DFT results

With r2SCAN-D4/SMD//B3LYP-D4 with 12 explicit outer waters, we obtain for the aqueous equilibrium [Sb(OH)3] + C6H8O7 ⇌ [Sb(C6H6O7)(OH)(H2O)] + H2O (ligand, in any protonation state: citrate) (remark: not checked against measurements, and ωB97M-V/SMD's mean absolute error on binding constants is 1.8 log units) a logarithmic equilibrium constant log K at 25 °C of 4.1.
With DLPNO-CCSD(T)/CBS//B3LYP-D4 plus ωB97M-V/SMD solvation with no outer waters, we obtain for the ligand exchange [TeF(OH)$_3$(H$_2$O)] + HF → [TeF$_2$(OH)$_2$] + 2 H$_2$O in water (remark: not checked against measurements, and ωB97M-V/SMD's mean absolute error on binding constants is 8.1 log units) a logarithmic equilibrium constant log K at 25 °C of 8.2.
With PBE0-D3(BJ)/SMD//B3LYP-D4 with no outer waters, we obtain for the reaction [TiF$_3$(OH)(H$_2$O)$_2$] + HF ⇌ [TiF$_4$(H$_2$O)$_2$] + H$_2$O in aqueous solution (remark: not checked against measurements, and ωB97M-V/SMD's mean absolute error on binding constants is 8.1 log units) a logarithmic equilibrium constant log K at 25 °C of 7.0.
Calculations on the reaction [HfF$_2$(OH)$_2$(H$_2$O)$_2$] + HF ⇌ [HfF$_3$(OH)(H$_2$O)$_2$] + H$_2$O in aqueous solution with r2SCAN-D4/SMD//B3LYP-D4 with 12 explicit outer waters (remark: not checked against measurements, and ωB97M-V/SMD's mean absolute error on binding constants is 1.8 log units) yield a logarithmic equilibrium constant log K at 25 °C of 8.7.
Calculations on the reaction [MoOF$_4$(H$_2$O)] + HF ⇌ [MoOF$_4$(HF)] + H$_2$O in aqueous solution with r2SCAN-D4/SMD//B3LYP-D4 with no outer waters (remark: not checked against measurements, and ωB97M-V/SMD's mean absolute error on binding constants is 8.1 log units) yield a logarithmic equilibrium constant log K at 25 °C of -6.3.
Calculations on the aqueous equilibrium [Sn(OH)4(H2O)2] + C2H5NO2 ⇌ [Sn(C2H4NO2)(OH)3(H2O)] + 2 H2O (ligand, in any protonation state: glycinate) with PBE0-D3(BJ)/SMD//B3LYP-D4 with no outer waters (remark: not checked against measurements, and ωB97M-V/SMD's mean absolute error on binding constants is 8.1 log units) yield a logarithmic equilibrium constant log K at 25 °C of 9.1.
With ωB97M-V/C-PCM//B3LYP-D4 with no outer waters, we obtain for the aqueous equilibrium [TiO(OH)4]²⁻ + C6H6O2 ⇌ [TiO(C6H4O2)(OH)2]²⁻ + 2 H2O (ligand, in any protonation state: catecholate) (remark: not checked against measurements, and ωB97M-V/SMD's mean absolute error on binding constants is 8.1 log units) a logarithmic equilibrium constant log K at 25 °C of 14.6.
Calculations on the ligand exchange [Ti(OH)$_4$(H$_2$O)$_2$] + C$_2$H$_6$O$_2$ → [Ti(C$_2$H$_5$O$_2$)(OH)$_3$] + 3 H$_2$O in water (ligand, in any protonation state: ethylene glycol) with LC-ωPBE-D3(BJ)/SMD//B3LYP-D4 with no outer waters (remark: not checked against measurements, and ωB97M-V/SMD's mean absolute error on binding constants is 8.1 log units) yield a logarithmic equilibrium constant log K at 25 °C of 6.5.
Calculations on the reaction [MoOF(OH)$_2$(H$_2$O)$_2$] + HF ⇌ [MoOF$_2$(OH)(H$_2$O)$_2$] + H$_2$O in aqueous solution with r2SCAN-D4/SMD//B3LYP-D4 with no outer waters (remark: not checked against measurements, and ωB97M-V/SMD's mean absolute error on binding constants is 8.1 log units; a structure keeps a stray imaginary mode) yield a logarithmic equilibrium constant log K at 25 °C of 5.6.
Calculations on the reaction [TaO(OH)$_3$(H$_2$O)$_2$] + NCS⁻ + H⁺ ⇌ [Ta(NCS)(OH)$_4$(H$_2$O)] + H$_2$O in aqueous solution (ligand, in any protonation state: thiocyanate) with ωB97M-V/SMD//B3LYP-D4 with 12 explicit outer waters (remark: not checked against measurements, and ωB97M-V/SMD's mean absolute error on binding constants is 1.8 log units) yield a logarithmic equilibrium constant log K at 25 °C of 6.1 and a standard reaction free energy ΔG° at 25 °C of -34.8 kJ/mol.
With LC-ωPBE-D3(BJ)/SMD//B3LYP-D4 with no outer waters, we obtain for the formation of [SbF$_5$(OH)]⁻ and H$_2$O from [SbF$_4$(OH)$_2$]⁻ and HF in aqueous media (remark: not checked against measurements, and ωB97M-V/SMD's mean absolute error on binding constants is 8.1 log units) a logarithmic equilibrium constant log K at 25 °C of 4.9.
With ωB97M-V/C-PCM//B3LYP-D4 with no outer waters, we obtain for the ligand exchange [As(OH)$_3$] + C$_2$H$_2$O$_4$ → [As(C$_2$O$_4$)(OH)] + 2 H$_2$O in water (ligand, in any protonation state: oxalate) (remark: not checked against measurements, and ωB97M-V/SMD's mean absolute error on binding constants is 8.1 log units) a logarithmic equilibrium constant log K at 25 °C of -2.6.
Calculations on the reaction [TiO(H$_2$O)$_5$]²⁺ + C$_6$H$_6$O$_2$ ⇌ [Ti(C$_6$H$_5$O$_2$)(OH)(H$_2$O)$_4$]²⁺ + H$_2$O in aqueous solution (ligand, in any protonation state: catecholate) with PBE0-D3(BJ)/SMD//B3LYP-D4 with 12 explicit outer waters (remark: not checked against measurements, and ωB97M-V/SMD's mean absolute error on binding constants is 1.8 log units) yield a logarithmic equilibrium constant log K at 25 °C of -1.3.
With ωB97M-V/C-PCM//B3LYP-D4 with no outer waters, we obtain for the aqueous equilibrium [WO4]²⁻ + C4H6O6 ⇌ [WO2(C4H3O6)(OH)(H2O)]²⁻ (ligand, in any protonation state: L-tartrate) (remark: not checked against measurements, and ωB97M-V/SMD's mean absolute error on binding constants is 8.1 log units) a logarithmic equilibrium constant log K at 25 °C of 18.1.
With DLPNO-CCSD(T)/CBS//B3LYP-D4 plus ωB97M-V/SMD solvation with no outer waters and a literature proton hydration energy, we obtain for [NbO(OH)3(H2O)2](aq) + NO3⁻(aq) + H⁺(aq) ⇌ [NbO(NO3)(OH)2(H2O)2](aq) + H2O (ligand, in any protonation state: nitrate) (remark: not checked against measurements, and ωB97M-V/SMD's mean absolute error on binding constants is 8.1 log units) a logarithmic equilibrium constant log K at 25 °C of 2.0.
Calculations on the formation of [Ge(C$_4$H$_4$O$_6$)(OH)$_3$(H$_2$O)]⁻ and H$_2$O from [Ge(OH)$_5$]⁻ and C$_4$H$_6$O$_6$ in aqueous media (ligand, in any protonation state: L-tartrate) with PBE0-D3(BJ)/SMD//B3LYP-D4 with no outer waters (remark: not checked against measurements, and ωB97M-V/SMD's mean absolute error on binding constants is 8.1 log units) yield a logarithmic equilibrium constant log K at 25 °C of 9.0.
Calculations on the complexation reaction [WO$_4$]²⁻ + C$_2$H$_5$NO$_2$ = [WO$_3$(C$_2$H$_4$NO$_2$)(OH)]²⁻ in water (ligand, in any protonation state: glycinate) with PBE0-D3(BJ)/SMD//B3LYP-D4 with 12 explicit outer waters (remark: not checked against measurements, and ωB97M-V/SMD's mean absolute error on binding constants is 1.8 log units) yield a logarithmic equilibrium constant log K at 25 °C of -3.3.
Calculations on the aqueous equilibrium [TiOF(OH)3]²⁻ + HF ⇌ [TiOF2(OH)2]²⁻ + H2O with ωB97M-V/SMD//B3LYP-D4 with 12 explicit outer waters (remark: not checked against measurements, and ωB97M-V/SMD's mean absolute error on binding constants is 1.8 log units) yield a logarithmic equilibrium constant log K at 25 °C of 8.9 and a standard reaction free energy ΔG° at 25 °C of -50.8 kJ/mol.
Calculations on [TiOCl$_2$(OH)$_2$]²⁻(aq) + Cl⁻(aq) + H⁺(aq) ⇌ [TiOCl$_3$(OH)]²⁻(aq) + H$_2$O with r2SCAN-D4/SMD//B3LYP-D4 with no outer waters and a literature proton hydration energy (remark: not checked against measurements, and ωB97M-V/SMD's mean absolute error on binding constants is 8.1 log units) yield a logarithmic equilibrium constant log K at 25 °C of 10.6.
With PBE0-D3(BJ)/SMD//B3LYP-D4 with 12 explicit outer waters, we obtain for the ligand exchange [Ti(OH)$_4$(H$_2$O)$_2$] + C$_6$H$_6$O$_3$ → [Ti(C$_6$H$_5$O$_3$)(OH)$_3$(H$_2$O)] + 2 H$_2$O in water (ligand, in any protonation state: maltolate) (remark: not checked against measurements, and ωB97M-V/SMD's mean absolute error on binding constants is 1.8 log units) a logarithmic equilibrium constant log K at 25 °C of 12.6.
Calculations on the aqueous equilibrium [Ti(OH)4(H2O)2] + H3P2O7⁻ + H⁺ ⇌ [TiO(H2P2O7)(H2O)3] + 2 H2O (ligand, in any protonation state: pyrophosphate) with r2SCAN-D4/SMD//B3LYP-D4 with no outer waters and a literature proton hydration energy (remark: not checked against measurements, and ωB97M-V/SMD's mean absolute error on binding constants is 8.1 log units) yield a logarithmic equilibrium constant log K at 25 °C of 14.6.
Calculations on the aqueous equilibrium [Hf(OH)4(H2O)2] + C2H5NO2 ⇌ [Hf(C2H4NO2)(OH)3(H2O)2] + H2O (ligand, in any protonation state: acetohydroxamate) with PBE0-D3(BJ)/SMD//B3LYP-D4 with no outer waters (remark: not checked against measurements, and ωB97M-V/SMD's mean absolute error on binding constants is 8.1 log units) yield a logarithmic equilibrium constant log K at 25 °C of 5.2.
With DLPNO-CCSD(T)/CBS//B3LYP-D4 plus ωB97M-V/SMD solvation with no outer waters, we obtain for the reaction [Ge(OH)$_4$] + C$_4$H$_6$O$_6$ ⇌ [Ge(C$_4$H$_4$O$_6$)(OH)$_2$(H$_2$O)] + H$_2$O in aqueous solution (ligand, in any protonation state: L-tartrate) (remark: not checked against measurements, and ωB97M-V/SMD's mean absolute error on binding constants is 8.1 log units) a logarithmic equilibrium constant log K at 25 °C of -1.1.
With LC-ωPBE-D3(BJ)/SMD//B3LYP-D4 with no outer waters and a literature proton hydration energy, we obtain for [PtCl4(OH)2]²⁻ + H⁺ + Cl⁻ ⇌ [PtCl5(OH)]²⁻ + H2O in water (remark: not checked against measurements, and ωB97M-V/SMD's mean absolute error on binding constants is 8.1 log units) a logarithmic equilibrium constant log K at 25 °C of 14.4.
Calculations on the reaction [B(OH)$_3$] + H$_3$PO$_4$ ⇌ [B(H$_2$PO$_4$)(OH)$_2$] + H$_2$O in aqueous solution (ligand, in any protonation state: phosphate) with ωB97M-V/C-PCM//B3LYP-D4 with no outer waters (remark: not checked against measurements, and ωB97M-V/SMD's mean absolute error on binding constants is 8.1 log units) yield a logarithmic equilibrium constant log K at 25 °C of -2.5.
Calculations on the reaction [Si(OH)$_4$] + C$_4$H$_6$O$_6$ ⇌ [Si(C$_4$H$_5$O$_6$)(OH)$_3$] + H$_2$O in aqueous solution (ligand, in any protonation state: L-tartrate) with ωB97M-V/SMD//B3LYP-D4 with no outer waters (remark: not checked against measurements, and ωB97M-V/SMD's mean absolute error on binding constants is 8.1 log units) yield a logarithmic equilibrium constant log K at 25 °C of -1.6 and a standard reaction free energy ΔG° at 25 °C of 9.1 kJ/mol.
Calculations on the complexation of [As(OH)$_3$] by Cl⁻ in water that consumes H⁺ and yields [AsCl(OH)$_2$] plus H$_2$O with ωB97M-V/SMD//B3LYP-D4 with 12 explicit outer waters (remark: not checked against measurements, and ωB97M-V/SMD's mean absolute error on binding constants is 1.8 log units; a structure keeps a stray imaginary mode) yield a logarithmic equilibrium constant log K at 25 °C of -2.8 and a standard reaction free energy ΔG° at 25 °C of 16.3 kJ/mol.
With LC-ωPBE-D3(BJ)/SMD//B3LYP-D4 with no outer waters, we obtain for the solution equilibrium [Hf(OH)$_6$]^2- + C$_6$H$_8$O$_7$ <=> [Hf(C$_6$H$_5$O$_7$)(OH)$_3$]^2- + 3 H$_2$O with water as the solvent (ligand, in any protonation state: citrate) (remark: not checked against measurements, and ωB97M-V/SMD's mean absolute error on binding constants is 8.1 log units) a logarithmic equilibrium constant log K at 25 °C of 31.4.
Calculations on the aqueous equilibrium [TiOF2(OH)2]²⁻ + HF ⇌ [TiOF3(OH)]²⁻ + H2O with ωB97M-V/SMD//B3LYP-D4 with 12 explicit outer waters plus a DLPNO-CCSD(T) correction found without them (remark: not checked against measurements, and ωB97M-V/SMD's mean absolute error on binding constants is 1.8 log units) yield a logarithmic equilibrium constant log K at 25 °C of 6.6.
Calculations on the aqueous equilibrium [Zr(HPO4)(OH)2(H2O)3] + H3PO4 ⇌ [Zr(HPO4)(H2PO4)(OH)(H2O)4] (ligand, in any protonation state: phosphate) with ωB97M-V/SMD//B3LYP-D4 with no outer waters (remark: not checked against measurements, and ωB97M-V/SMD's mean absolute error on binding constants is 8.1 log units) yield a logarithmic equilibrium constant log K at 25 °C of 7.1 and a standard reaction free energy ΔG° at 25 °C of -40.3 kJ/mol.
Calculations on [Sn(OH)$_6$]²⁻ + C$_2$H$_4$O$_2$ ⇌ [Sn(C$_2$H$_3$O$_2$)(OH)$_5$]²⁻ + H$_2$O in water (ligand, in any protonation state: acetate) with DLPNO-CCSD(T)/CBS//B3LYP-D4 plus ωB97M-V/SMD solvation with no outer waters (remark: not checked against measurements, and ωB97M-V/SMD's mean absolute error on binding constants is 8.1 log units) yield a logarithmic equilibrium constant log K at 25 °C of 5.7.
Calculations on the reaction [GeCl$_2$(OH)$_3$]⁻ + Cl⁻ + H⁺ ⇌ [GeCl$_3$(OH)$_2$]⁻ + H$_2$O in aqueous solution with PBE0-D3(BJ)/SMD//B3LYP-D4 with no outer waters and a literature proton hydration energy (remark: not checked against measurements, and ωB97M-V/SMD's mean absolute error on binding constants is 8.1 log units) yield a logarithmic equilibrium constant log K at 25 °C of 5.4.